## CHCCH adsorbed on the Ni/Si termination of NiSi(111)
r2SCAN+rVV10//rev-vdW-DF2 results
remark: the same calculation in rev-vdW-DF2 missed its lab check
energy of formation from CH4(g) and H2(g): 3.44 eV

## interstitial H near the interface of HfO2 on Si(001), 0.9 Å into the Si from interface 1, the upper (001) face of Si against HfO2, bonded to 1 O at charge +1, bonded to 1 Si at charge -1, Fermi level at the VBM of Si, against H2 molecules
r2SCAN meta-GGA results
remark: one site in one model; not checked against measurements
formation energy (q = 0): 1.41 eV
formation energy (q = -1): 1.01 eV

## Ni(iPr-dad) adsorbed on Si-terminated NiSi2(111), iPr-dad: 1,4-diisopropyl-1,4-diazabutadiene
RPBE//rev-vdW-DF2 results
remark: the same calculation in rev-vdW-DF2 missed its lab check
ΔEf [Ni(s), CH4(g), NH3(g), H2(g) reference]: 8.87 eV

## SiF adsorbed on Mo(110)
r2SCAN+rVV10//rev-vdW-DF2 results
remark: the same calculation in rev-vdW-DF2 missed its lab check
formation energy w.r.t. HF(g) + SiH4(g) + H2(g): -2.83 eV

## adsorbed H atom on the mixed Al–Sc termination of Al3Sc(111) in the presence of preadsorbed Cl (8.6 atoms nm⁻²), slab cell with a surface area of 1.16 nm²
optB88-vdW//rev-vdW-DF2 results
remark: the same calculation in rev-vdW-DF2 missed its lab check on clean surfaces
ΔEf (vs. H2(g)): -0.30 eV
E_ads − E_ads(clean surface), positive if weaker: 0.14 eV

## interstitial H in amorphous InGaZnO4 of low density (5.24 g/cm³), mean over 5 sites with 1 Ga + 1 Zn around the hydroxyl's O, Fermi level at the conduction band minimum, against ½H2
HSE06 hybrid DFT results
remark: a learned potential made the glass; not checked against measurements
defect formation energy, q = +1: -0.54 eV

## Mo(NH2)(CO)5 adsorbed on Mo/N-terminated β-Mo2N(001)
r2SCAN+rVV10//rev-vdW-DF2 results
remark: the same calculation in rev-vdW-DF2 missed its lab check
ΔE_form, energy zero set by solid Mo and CH4, H2O, NH3 and H2 gases: 6.75 eV

## Ti(CH3)(NH)Cl3 adsorbed on the N/Ti termination of TiN(100)
rev-vdW-DF2 results
remark: this method missed its lab check
ΔE_form, energy zero set by solid Ti and CH4, HCl, NH3 and H2 gases: -6.23 eV

## Ru(dmpd) adsorbed on Ru(10-11), dmpd: 2,4-dimethylpentadienyl
rev-vdW-DF2 results
remark: this method missed its lab check
formation energy relative to Ru(s), CH4(g) and H2(g): 4.61 eV

## O-site N in amorphous Ga-Zn mixed oxide ([Ga]:[Zn] = 2:1), O position with first-shell Ga at 1.85, 2.03 Å and Zn at 2.12, 2.15 Å in the undefected host, EF at the CB minimum, (1/2)N2 and (1/2)O2 as energy references
HISS results
remark: a learned potential made the glass; not checked against measurements, and a related check on crystals missed; a single hole may be bound too weakly; one site in one model
defect formation energy, q = 0: 4.75 eV

## Al(CH3)2BrCl on Al-terminated γ-TiAl(110)
optB88-vdW//rev-vdW-DF2 results
remark: the same calculation in rev-vdW-DF2 missed its lab check
ΔE_form, energy zero set by solid Al and HBr, CH4, HCl and H2 gases: -2.89 eV

## Cp adsorbed on Al-terminated θ-CuAl2(001) precovered with 10.9 Al per nm², 1.46 nm² cell
rev-vdW-DF2 results
remark: this method missed its lab check on clean surfaces
energy of formation from CH4(g) and H2(g): 4.97 eV
E_ads − E_ads(clean surface), positive if weaker: -0.02 eV

## nitrogen substituting for oxygen in amorphous indium gallium zinc oxide (In:Ga:Zn = 4:2:3), O position with first-shell Ga at 1.89, 1.92 Å and In at 2.29, 2.30 Å in the undefected host, EF at the CB minimum, (1/2)N2 and (1/2)O2 as energy references
DD-PBE0 results
remark: a learned potential made the glass; not checked against measurements, and a related check on crystals missed; a single hole may be bound too weakly; one site in one model
defect formation energy, q = 0: 4.49 eV

## cyclo[C(CH2CH3)CH2CH2CHCH] adsorbed on Si-terminated IrSi(011) (axes b < a < c)
RPBE//rev-vdW-DF2 results
remark: the same calculation in rev-vdW-DF2 missed its lab check
energy of formation from CH4(g) and H2(g): 7.02 eV

## near-interfacial V_O in an amorphous HfO2/InGaZnO4 bilayer, both layers amorphous, d = 2.8 Å from interface 2 into a-InGaZnO4, first shell 1 Ga / 2 In / 1 Zn, EF = EV (a-InGaZnO4), μ ref. O2 molecule
HISS results
remark: one site in one model; the defect moves or rebonds away from this site; not converged with the cell's size; a lower structure may be missing; not checked against measurements
formation energy (q = +2): -3.24 eV

## Ta(HN(CH3)2)(N(CH3)2)3N adsorbed on N-terminated ε-TaN(10-11)
r2SCAN+rVV10//rev-vdW-DF2 results
remark: the same calculation in rev-vdW-DF2 missed its lab check
ΔEf [Ta(s), CH4(g), NH3(g), H2(g) reference]: 2.20 eV

## RhO* on Rh(111)
rev-vdW-DF2 results
remark: this method missed its lab check
formation energy relative to Rh(s), H2O(g) and H2(g): 2.04 eV

## Al(CH3CH(CH2)CH3)3Br adsorbed on Al-terminated Al3Ti(110)
RPBE//rev-vdW-DF2 results
remark: the same calculation in rev-vdW-DF2 missed its lab check
ΔEf [Al(s), HBr(g), CH4(g), H2(g) reference]: 8.76 eV

## O_i near the a-HfO2/a-InGaZn4O7 interface, 3.3 Å into the amorphous InGaZn4O7 from interface 1, bonded to 1 O + 2 Zn at charge 0, bonded to 1 Hf + 3 Zn at charge -2, Fermi level at the VBM of amorphous InGaZn4O7, against O2 molecules
HSE06 hybrid DFT results
remark: one site in one model; not checked against measurements
formation energy (q = 0): 1.05 eV

## SiFN(CH3)2(ads) on NbSi2(10-12) with Si termination
RPBE//rev-vdW-DF2 results
remark: the same calculation in rev-vdW-DF2 missed its lab check
formation energy relative to CH4(g), NH3(g), SiH4(g), HF(g) and H2(g): 0.66 eV

## oxygen interstitial (O_i) in a-In-Ga-Zn-O with In:Ga:Zn = 3:2:1, at a site where it rests at charge 0 as a peroxide ion, with O bonded to In at 2.35 Å, In at 2.38 Å, In at 2.44 Å, and O bonded to In at 2.13 Å, In at 2.17 Å, In at 2.43 Å, Fermi level at the conduction band minimum, against ½O2
HSE06 hybrid DFT results
remark: a learned potential made the glass; not checked against measurements, and a related check on crystals missed; a single hole may be bound too weakly; one site in one model
defect formation energy, q = -1: 0.19 eV

## O vacancy with two H inside, in amorphous InZnO (cation ratio In:Zn = 5:1), mean over sites, Fermi level at the conduction band minimum, against ½O2 and ½H2
HSE06 (relaxed in HSE06) results
remark: a learned potential made the glass; not checked against measurements
defect formation energy, q = +2: 1.25 eV
defect formation energy, q = 0: 3.59 eV

## SiHCl on CsCl-type RuSi(110) terminated by both Ru and Si
rev-vdW-DF2 results
remark: this method missed its lab check
formation energy w.r.t. SiH4(g) + HCl(g) + H2(g): -1.78 eV

## MoI2 on Si-terminated h-MoSi2(10-11)
RPBE//rev-vdW-DF2 results
remark: the same calculation in rev-vdW-DF2 missed its lab check
formation energy relative to Mo(s), HI(g) and H2(g): -1.77 eV

## N2_i molecule in a-In-Ga-Zn-O at an In:Ga:Zn atomic ratio of 3:1:2, site beside a cavity, molecular N2 when q = 0, no metal–N bond at either end, n-type limit with EF at the CBM, vs. N2 gas
HSE06 (relaxed in HSE06) results
remark: a learned potential made the glass; not checked against measurements; without dispersion; one site in one model
defect formation energy, q = 0: 0.91 eV

## Ni(CH3N(CH3)CH2CHN(CH3)CH3)Cl2 adsorbed on a (111)-oriented nickel substrate
r2SCAN+rVV10//rev-vdW-DF2 results
remark: the same calculation in rev-vdW-DF2 missed its lab check; some starts fell apart, so it may be short-lived
ΔE_form, energy zero set by solid Ni and CH4, NH3, HCl and H2 gases: 3.07 eV

## H_i near the a-Al2O3/a-SiO2 interface, 1.5 Å from interface 2 in a-SiO2, bonded to 1 O for q = +1 and to 1 Al for q = -1, EF at the VBM of a-Al2O3, relative to H2 molecules
HISS results
remark: one site in one model; the H stays a proton, with its electrons on the stack's own atoms; not checked against measurements
formation energy (q = 0): 2.11 eV

## Ir(211) with adsorbed cyclo-CCCCHCHCH
r2SCAN+rVV10//rev-vdW-DF2 results
remark: the same calculation in rev-vdW-DF2 missed its lab check
energy of formation from CH4(g) and H2(g): 6.71 eV

## Si2(ads) on Mo3Si(110) with Si termination
optB88-vdW//rev-vdW-DF2 results
remark: the same calculation in rev-vdW-DF2 missed its lab check
energy of formation from SiH4(g) and H2(g): -0.75 eV

## CCCHCHCHCHCHO adsorbed on Cu(111)
optB88-vdW//rev-vdW-DF2 results
remark: the same calculation in rev-vdW-DF2 missed its lab check
formation energy w.r.t. CH4(g) + H2O(g) + H2(g): 9.82 eV

## O interstitial near the amorphous Al2O3/bixbyite In2O3(001) interface, 1.9 Å into the amorphous Al2O3 from interface 2, bonded to 2 Al + 1 In at charge +2, bonded to 4 Al at charge -2, Fermi level at the VBM of bixbyite In2O3, against O2 molecules
HISS results
remark: one site in one model; not checked against measurements
formation energy (q = -2): 7.28 eV

## missing Si atom near the interface of SiO2 with Si(001) (model 3), distance to interface 2: 3.3 Å, within Si, site coordination: 4 Si, Fermi level: Si VBM, reference phase: Si
HSE06 hybrid DFT results
remark: one site in one model; a nearby site is lower; a lower state of another sort isn't counted; the defect moves or rebonds away from this site; not checked against measurements
formation energy (q = -2): 5.19 eV